1. polar Pca2₁ HfO₂ containing Ca on 3.12% of cation sites together with compensating O-site vacancies on 1.56% of O sites, (111) film at +3% biaxial strain, one quasi-random Hf31CaO63 cell, uniform polarization reversal with oxygen crossing the cation planes, through Pbcm: HSE06 on r2SCAN+rVV10 geometries computed band gap (at the transition state) 5.1 eV
2. 180° domain wall on (010) in polar orthorhombic (Pca21) HfO₂, with the tetragonal pattern reversed and the polar layers in register, which is locally Pbca, at -3% biaxial strain across the polar axis: r2SCAN+rVV10 (remark: not checked against measurements) computed band gap (of a single domain, on the supercell's k-mesh) 4.9 eV, computed band gap (with the walls, on the supercell's k-mesh) 4.9 eV, VBM shift relative to a single domain -0.02 eV, conduction band edge relative to a single domain's -0.06 eV
3. magnesium-doped zinc blende ZnO, 33.3 at.% on the cation sublattice, stress-free, one quasi-random Zn32Mg16O48 cell: HSE06 on r2SCAN+rVV10 geometries (remark: this method missed its lab check) computed band gap (counting any defect levels) 3.2 eV
4. Al₀.₇₅Sc₀.₂₅N:Ga (8.33 cat%), layered hexagonal structure with the layers fixed flat, clamped to the wurtzite phase's (0001) plane at -2% biaxial strain, one quasi-random Al32Sc12Ga4N48 cell: PBEsol (remark: the same calculation in HSE06 missed its lab check) computed band gap (counting any defect levels) 1.8 eV
5. anatase TiO₂ supercell of 8 formula units with 1 Al and 1 P substituting for Ti, lowest arrangement found, stress-free, space group P1: DD-PBE0 on r2SCAN+rVV10 geometries (remark: not checked against measurements) computed band gap 3.8 eV
6. tetragonal (P42/nmc) ZrO2 with Ce on 6.25% of the cation sites, clamped to the polar phase's (111) plane at -3% biaxial strain, in its own lowest orientation, one quasi-random Zr30Ce2O64 cell: HSE06 on r2SCAN+rVV10 geometries (remark: not checked against measurements; the tetragonal cell is distorted, and is tetragonal only on average) computed band gap (counting any defect levels) 4.2 eV
7. nonpolar orthorhombic Pbcn HfO₂ co-doped with 6.25 cat.% La and 6.25 cat.% Al and charge-compensated by vacancies on 3.12% of the oxygen sites, stress-free, one quasi-random Hf28La2Al2O62 cell: HSE06 on r2SCAN+rVV10 geometries (remark: not checked against measurements) computed band gap (counting any defect levels) 5.7 eV
8. rock salt Zn0.67Mg0.33O with Ti on 2.08% of the cation sites and compensating vacancies on 2.08% of the cation sites, stress-free, one quasi-random Zn30Mg16TiO48 cell: r2SCAN (remark: the same calculation in HSE06 missed its lab check) computed band gap (counting any defect levels) 2.4 eV
9. antipolar orthorhombic (Pbca) ZrO2 with Y on 6.25% of the cation sites, Ga on 6.25% of the cation sites and compensating vacancies on 3.12% of the O sites, stress-free, one quasi-random Zr28Y2Ga2O62 cell: r2SCAN+rVV10 (remark: not checked against measurements) computed band gap (counting any defect levels) 4.1 eV
10. tetragonal (P42/nmc) Hf0.25Zr0.75O2 with uncompensated vacancies on 3.12% of the O sites, stress-free, one quasi-random Zr24Hf8O62 cell: HSE06 (remark: not checked against measurements) computed band gap (counting any defect levels) 2.0 eV
11. wurtzite-type Al₀.₈₃Sc₀.₁₇N with lutetium substituted on 16.7% of the cation sites, stress-free, one quasi-random Al32Sc8Lu8N48 cell, uniform polarization reversal through the layered hexagonal structure: HSE06 on r2SCAN+rVV10 geometries computed band gap (at the transition state) 2.8 eV
12. undoped tetragonal Hf₀.₅Zr₀.₅O₂ (P42/nmc) with charge-uncompensated vacancies on 1.56% of O sites, clamped to the polar phase's (111) plane at 0% biaxial strain, in its own lowest orientation, one quasi-random Hf16Zr16O63 cell: PBEsol (remark: not checked against measurements) computed band gap (counting any defect levels) 1.3 eV